DFT results

## ScAlN$_{2}$ (#160), uniaxial strain ε = -1.6% along [1$\bar{1}$00]
PET-MAD-S 1.6 (machine-learned potential) results
volume: 12.3 Å^3/atom